When a neutral Sb vacancy (next to 3 Se and 3 Te) in Sb4SeTe5 (C2/m) (30-atom cell, from the pure elements) is calculated with PBE+D3(BJ), the E$_{form}$ is 1.91 eV.

We ran DFT (PBE) on a neutral $\mathrm{Y_{Pb}}$ center in MgAgAs-type AuPbY (relative to the pure elements, supercell of 24 atoms) and found that its E$_{form}$ is 1.15 eV.

We ran DFT (r2SCAN) on a neutral $\mathrm{Cd_{Pb}}$ center in cubic CdNa$_{2}$Pb (F-43m) (relative to the pure elements, supercell of 32 atoms) and found that its E$_{form}$ is 0.32 eV.

When a neutral $\mathrm{V_{F}}$ center (2-fold site) in tetragonal F$_{4}$Pb (I4/mmm) (25-atom simulation cell, Pb-rich chemical potentials) is calculated with PET-OMat-S+D3(BJ) (machine-learned potential), the E$_{form}$ is 0.08 eV.

We ran DFT (PBE) on a neutral Ge vacancy (site 2 of 11) in Ge11Si (P1) (24-atom cell, Si-rich) and found that its E$_{form}$ is 2.18 eV.

We ran r²SCAN+D3(BJ) on a neutral $\mathrm{V_{Mo}}$ center in trigonal MoS$_{3}$SeTa (P3m1) (relative to the pure elements, supercell of 24 atoms) and found that its E$_{form}$ is 6.97 eV.

We ran vdW-DF-cx on a neutral $\mathrm{Cu_{i}}$ center in 2H-S$_{2}$W (P6$_{3}$/mmc) (24-atom simulation cell, W-rich chemical potentials) (remark: doubtful: it includes the strain energy of another functional's geometry) and found that its E$_{form}$ is 1.97 eV.

We ran SevenNet-0+D3(BJ) (machine-learned potential) on a neutral $\mathrm{In_{P}}$ center in tetragonal As$_{2}$In$_{3}$P (I-4m2) (referenced to the elemental phases, 30 atoms per supercell, biaxial ε$_{∥}$ = -1.5% in (001)) and found that its E$_{form}$ is 1.52 eV.

We ran DFT (LDA) on a neutral $\mathrm{Pb_{Pt}}$ center (site 3 of 4) in orthorhombic HgPbPt$_{10}$Si$_{2}$ (Pmmm) (relative to the pure elements, supercell of 28 atoms) (remark: doubtful: it includes the strain energy of another functional's geometry) and found that its E$_{form}$ is 0.48 eV.

When a neutral Al vacancy (site 2 of 6) in TaNbMo2Al12 (Pmmm) (32-atom cell, from the pure elements) is calculated with PET-OMat-S (machine-learned potential), the E$_{form}$ is 1.53 eV.

When a neutral $\mathrm{Cr_{Mo}}$ center in orthorhombic Cr$_{2}$MoSi$_{6}$ (C222) (relative to the pure elements, supercell of 36 atoms) is calculated with DFT (PBE) (remark: doubtful: it includes the strain energy of another functional's geometry), the E$_{form}$ is 0.14 eV.

We ran DFT (PBEsol) on a neutral $\mathrm{Cs_{i}}$ center in rhombohedral BBe$_{2}$CsF$_{2}$O$_{3}$ (R32) (relative to the pure elements, supercell of 36 atoms) and found that its E$_{form}$ is 2.65 eV.

We ran DFT (PBE) on a neutral Al-on-Nb antisite in Al2TaNbO8 (Pnc2) (48-atom cell, from the pure elements) and found that its E$_{form}$ is 4.39 eV.

When a neutral Co vacancy (next to 11 Al and 1 Co) in Co3Al8 (C2/m) (33-atom cell, Co-rich) is calculated with DFT (r2SCAN) (remark: doubtful: it includes the strain energy of another functional's geometry), the E$_{form}$ is 2.03 eV.

We ran PET-MAD-S 1.6 (machine-learned potential) on a neutral $\mathrm{As_{Ga}}$ center in monoclinic As$_{3}$B$_{2}$Ga (Cm) (relative to the pure elements, supercell of 30 atoms) and found that its E$_{form}$ is 2.13 eV.

When a neutral $\mathrm{As_{In}}$ center (next to 3 As and 1 P) in triclinic ordered In$_{0.5}$Ga$_{0.5}$P$_{0.5}$As$_{0.5}$ (P1) (relative to the pure elements, supercell of 24 atoms) is calculated with PET-OMat-S (machine-learned potential), the E$_{form}$ is 1.44 eV.

When a neutral $\mathrm{Sn_{Ir}}$ center in trigonal IrSn (P-3m1) (36-atom simulation cell, Ir-rich chemical potentials) is calculated with DFT (PBE) (remark: doubtful), the E$_{form}$ is 1.92 eV.

We ran DFT (r2SCAN) on a neutral O interstitial defect in GeBiSbTe₄ (C2/m) (42-atom cell, from the pure elements) (remark: doubtful: it includes the strain energy of another functional's geometry) and found that its E$_{form}$ is -0.95 eV.

When a neutral $\mathrm{V_{Te}}$ center in trigonal SSn$_{3}$Te$_{2}$ (P-3m1) (relative to the pure elements, supercell of 24 atoms) is calculated with DFT (r2SCAN) (remark: doubtful), the E$_{form}$ is 1.71 eV.

We ran PBE+D3(BJ) on a neutral $\mathrm{O_{i}}$ center in NiAs-type CuSn (32-atom simulation cell, Cu-rich chemical potentials) (remark: doubtful: it includes the strain energy of another functional's geometry) and found that its E$_{form}$ is 0.00 eV.

We ran DFT (LDA) on a neutral $\mathrm{V_{S}}$ center (site 3 of 4) in monoclinic S$_{4}$Se$_{2}$W$_{3}$ (Cm) (relative to the pure elements, supercell of 27 atoms) (remark: doubtful: it includes the strain energy of another functional's geometry) and found that its E$_{form}$ is 3.74 eV.

We ran MACE-MPA-0+D3(BJ) (machine-learned potential) on a neutral $\mathrm{V_{In}}$ center (next to 1 As and 3 Sb) in monoclinic ordered In$_{0.6}$Ga$_{0.4}$As$_{0.6}$Sb$_{0.4}$ (Cm) (relative to the pure elements, supercell of 30 atoms) and found that its E$_{form}$ is 0.69 eV.

When a neutral $\mathrm{V_{S}}$ center (site 3 of 5) in trigonal S$_{10}$Sn$_{4}$Zr (P-3m1) (relative to the pure elements, supercell of 45 atoms) is calculated with PET-OMat-S+D3(BJ) (machine-learned potential), the E$_{form}$ is 1.72 eV.

When a neutral $\mathrm{Ge_{Si}}$ center (site 6 of 6) in triclinic ordered Si$_{0.5}$Ge$_{0.5}$ (P1) (48-atom simulation cell, Ge-rich chemical potentials) is calculated with DFT (LDA) (remark: doubtful: it includes the strain energy of another functional's geometry), the E$_{form}$ is 0.00 eV.

When a neutral $\mathrm{V_{N}}$ center (site 1 of 6) in monoclinic AlB$_{5}$N$_{6}$ (Cm) (relative to the pure elements, supercell of 36 atoms) is calculated with rVV10, the E$_{form}$ is 6.71 eV.

When a neutral B vacancy in LaCo2B2 (I4/mmm) (25-atom cell, from the pure elements) is calculated with PET-OMat-S (machine-learned potential), the E$_{form}$ is 2.00 eV.

When a neutral S interstitial in NbSnS4 (P3m1) (24-atom cell, from the pure elements) is calculated with PET-MAD-S 1.6 (machine-learned potential) (remark: doubtful: it includes the strain energy of another functional's geometry), the E$_{form}$ is 1.42 eV.

When a neutral $\mathrm{H_{i}}$ center in orthorhombic LiMnO$_{2}$ (Fddd) (relative to the pure elements, supercell of 32 atoms) is calculated with WC (remark: doubtful: it includes the strain energy of another functional's geometry), the E$_{form}$ is 1.10 eV.

We ran PET-OMat-S (machine-learned potential) on a neutral $\mathrm{V_{Zn}}$ center in rhombohedral GaInO$_{4}$Zn (R3m) (relative to the pure elements, supercell of 28 atoms) and found that its E$_{form}$ is 5.76 eV.

We ran DFT (PBE) on a neutral $\mathrm{V_{S}}$ center in tetragonal HLuS (P4/nmm) (relative to the pure elements, supercell of 24 atoms) and found that its E$_{form}$ is 3.65 eV.

When a neutral F interstitial in wurtzite GaN (P63mc) (36-atom cell, N-rich) is calculated with SevenNet-l3i5 (machine-learned potential), the E$_{form}$ is 0.16 eV.

When a neutral Ta-on-W antisite in TaWSi4 (Cmmm) (36-atom cell, from the pure elements) is calculated with DFT (PBE) (remark: doubtful: it includes the strain energy of another functional's geometry), the E$_{form}$ is -0.22 eV.